{"formula": "Mg-substituted rocksalt BaO (2 Mg_Ba per 16-f.u. cell)", "case": "one special quasirandom structure, relaxed to σ = 0, space group Cm, pseudocubic a ≤ b ≤ c, single-domain, T = 0 K, constant strain", "xc": "r²SCAN+rVV10 with PBEsol's Born charges and ε∞", "remark": "not checked against measurements", "large-signal εr (E ∥ b, ±1 MV/cm)": 26.7, "induced polarization along b at 1 MV/cm (stiffer sense) [μC/cm2]": 2.24, "stored energy density ∫E dP from 0 to 1 MV/cm along b, on the stiffer side of the P–E curve [J/cm³]": 1.11, "P(1 MV/cm) − P(0) along the softer sense of b [μC/cm2]": 2.30, "energy stored per unit volume in a 1 MV/cm field along the softer of the ±b directions [J/cm³]": 1.15}
{"formula": "rutile TiO2 with 1 Y for Ti and 1 P for Ti in 16 formula units", "case": "lowest arrangement found, stress-free, space group P1, the ideal rutile cell's axes a ≤ b, single domain at 0 K and fixed strain", "xc": "LDA", "remark": "the same calculation in r2SCAN+rVV10 missed its lab check; the rutile cell can't hold a distortion that may lower it; the cell is polar, so this may be a frozen ferroelectric's response; undoped rutile TiO2 comes out much too soft", "effective k value along c over ±1 MV/cm": 131, "field-induced polarization at 1 MV/cm along c (stiffer field polarity) [μC/cm2]": 11.35, "capacitive energy density on charging to 1 MV/cm along +c or −c, whichever is dielectrically stiffer [J/cm³]": 5.24, "field-induced polarization at 1 MV/cm along c (softer field polarity) [μC/cm2]": 11.74, "Wst at 1 MV/cm (field along the softer of ±c) [J/cm³]": 5.48}